rev-vdW-DF2 run on Mo in place of one Si atom in the top plane of the Ru/Si-terminated CsCl-type RuSi(110) surface finished: height of Mo above the clean surface's top atoms = 0.05 Å, displacement of Mo from the lattice site = 0.05 Å, distance from Mo to the nearest Ru = 2.62 Å, distance from Mo to the nearest Si = 2.80 Å, Bader charge of Mo = 0.71 e, largest displacement of a host atom = 0.17 Å
rev-vdW-DF2 run on substitutional Mo atom in the topmost atomic layer of the stepped Rh(211) surface finished: height of Mo above the clean surface's top atoms = -0.06 Å, displacement of Mo from the lattice site = 0.08 Å, distance from Mo to the nearest Rh = 2.49 Å, Bader charge of Mo = 0.80 e, largest displacement of a host atom = 0.11 Å
rev-vdW-DF2 run on Mo_Si defect in the topmost plane of the Si-terminated (011) surface of PtSi, indexed with b < a < c, Mo off-site after relaxation finished: height of Mo above the clean surface's top atoms = -1.52 Å, displacement of Mo from the lattice site = 1.63 Å, distance from Mo to the nearest Si = 2.43 Å, distance from Mo to the nearest Pt = 2.58 Å, Bader charge of Mo = 0.60 e, largest displacement of a host atom = 1.01 Å
rev-vdW-DF2 run on Mo-substituted NiSi2(111) (Si-terminated, one Si → Mo, site depth 3.0 Å), off-site relaxation of Mo finished: height of Mo above the clean surface's top atoms = -2.24 Å, displacement of Mo from the lattice site = 2.38 Å, distance from Mo to the nearest Si = 2.42 Å, distance from Mo to the nearest Ni = 2.73 Å, Bader charge of Mo = 0.10 e, largest displacement of a host atom = 0.35 Å
rev-vdW-DF2 run on Mo in place of one Si atom 4.5 Å below the Si-terminated hexagonal MoSi2(10-11) surface finished: height of Mo above the clean surface's top atoms = -4.53 Å, displacement of Mo from the lattice site = 0.07 Å, distance from Mo to the nearest Mo = 2.61 Å, distance from Mo to the nearest Si = 2.63 Å, Bader charge of Mo = 0.29 e, largest displacement of a host atom = 0.10 Å
rev-vdW-DF2 run on Mo in place of one Si atom 0.6 Å below the Ni-terminated δ-Ni2Si(100) surface, axes b < a < c finished: height of Mo above the clean surface's top atoms = -1.12 Å, displacement of Mo from the lattice site = 0.52 Å, distance from Mo to the nearest Ni = 2.38 Å, distance from Mo to the nearest Si = 2.90 Å, Bader charge of Mo = 0.64 e, largest displacement of a host atom = 0.20 Å
rev-vdW-DF2 run on one Mo atom filling a single Sc vacancy 4.9 Å beneath the Al/Sc-terminated (111) facet of Al3Sc finished: height of Mo above the clean surface's top atoms = -4.95 Å, displacement of Mo from the lattice site = 0.03 Å, distance from Mo to the nearest Al = 2.84 Å, Bader charge of Mo = -1.07 e, largest displacement of a host atom = 0.09 Å
rev-vdW-DF2 run on Mo substituting for one Si atom in the top layer of the Co/Si-terminated CoSi(100) surface finished: height of Mo above the clean surface's top atoms = 0.16 Å, displacement of Mo from the lattice site = 0.21 Å, distance from Mo to the nearest Co = 2.37 Å, distance from Mo to the nearest Si = 2.67 Å, Bader charge of Mo = 0.54 e, largest displacement of a host atom = 0.09 Å
rev-vdW-DF2 run on Mo in place of one Si atom 0.3 Å below the Ni/Si-terminated NiSi(111) surface, axes b < a < c, Mo relaxes off the site finished: height of Mo above the clean surface's top atoms = -0.12 Å, displacement of Mo from the lattice site = 0.92 Å, distance from Mo to the nearest Ni = 2.35 Å, distance from Mo to the nearest Si = 2.51 Å, Bader charge of Mo = 0.51 e, largest displacement of a host atom = 0.34 Å
rev-vdW-DF2 run on Mo in place of one Sc atom 4.8 Å below the Sc-terminated ScSi(010) surface, axes c < a < b (remark: run without spin, though it may be magnetic) finished: height of Mo above the clean surface's top atoms = -4.93 Å, displacement of Mo from the lattice site = 0.11 Å, distance from Mo to the nearest Si = 2.62 Å, Bader charge of Mo = 0.17 e, largest displacement of a host atom = 0.24 Å
rev-vdW-DF2 run on Mo_Ta in TaSi2(10-12) (Si-terminated, site depth 0.8 Å) finished: height of Mo above the clean surface's top atoms = -0.89 Å, displacement of Mo from the lattice site = 0.11 Å, distance from Mo to the nearest Si = 2.49 Å, Bader charge of Mo = 0.18 e, largest displacement of a host atom = 0.11 Å
rev-vdW-DF2 run on Mo substituting for one Pt atom at a depth of 2.3 Å in Pt(111) finished: height of Mo above the clean surface's top atoms = -2.23 Å, displacement of Mo from the lattice site = 0.07 Å, distance from Mo to the nearest Pt = 2.72 Å, Bader charge of Mo = 1.26 e, largest displacement of a host atom = 0.06 Å